Computed values

Sb4Se5S [R-3m] by r2SCAN+rVV10 -> enthalpy of formation -0.27 eV atom⁻¹
Sc2Ni3Si [P63/mmc] by r2SCAN -> enthalpy of formation -0.73 eV atom⁻¹
Sr2MoO5 [P212121] by r2SCAN -> enthalpy of formation -2.83 eV atom⁻¹
Ta19Ir18Cu3 [Pmm2] by r2SCAN -> enthalpy of formation -0.54 eV atom⁻¹
Na15SrIn4O9F11 [Pm] by r2SCAN -> enthalpy of formation -2.52 eV atom⁻¹
Zn11Sn3Ge4Sb2Te10 [I-4m2] by r2SCAN+rVV10 -> enthalpy of formation -0.35 eV atom⁻¹
Mn5PtAs2 [P21/m] by r2SCAN+rVV10 -> enthalpy of formation -0.35 eV atom⁻¹
Zn3InAlN4 [Pc] by r2SCAN -> enthalpy of formation -0.37 eV atom⁻¹
IrCu2Ag [P-6m2] by r2SCAN -> enthalpy of formation 0.14 eV atom⁻¹
CaY2ZrO6 [R3] by r2SCAN -> enthalpy of formation -3.69 eV atom⁻¹
Bi2RuO7 [P1] by r2SCAN+rVV10 -> enthalpy of formation -1.08 eV atom⁻¹
Mn2NiGa [P4/nmm] by r2SCAN -> enthalpy of formation -0.24 eV atom⁻¹
NdMn2Si2 [I4/mmm] by r2SCAN -> enthalpy of formation -0.62 eV atom⁻¹
Hf2Mo [C2/m] by r2SCAN -> enthalpy of formation -0.05 eV atom⁻¹
CuPtMo2S6 [P2/m] by r2SCAN+rVV10 -> enthalpy of formation -0.69 eV atom⁻¹
MnZrGeN3 [C2] by r2SCAN -> enthalpy of formation -0.87 eV atom⁻¹
Bi2SnTe5 [Pm] by r2SCAN+rVV10 -> enthalpy of formation -0.22 eV atom⁻¹
TaO [Pm-3m] by r2SCAN -> enthalpy of formation -2.16 eV atom⁻¹
LiBeTiF7 [R3] by r2SCAN+U -> enthalpy of formation -3.50 eV atom⁻¹
Cr3Rh5 [Amm2] by r2SCAN -> enthalpy of formation -0.15 eV atom⁻¹
Zn7Al2Sn2GeTe8 [P-4m2] by r2SCAN+rVV10 -> enthalpy of formation -0.38 eV atom⁻¹
Bi2CuInO6 [P-1] by r2SCAN+rVV10 -> enthalpy of formation -1.28 eV atom⁻¹
NiAlSb [P-3m1] by r2SCAN+rVV10 -> enthalpy of formation -0.41 eV atom⁻¹
AlHfBO5 [P-1] by r2SCAN -> enthalpy of formation -3.22 eV atom⁻¹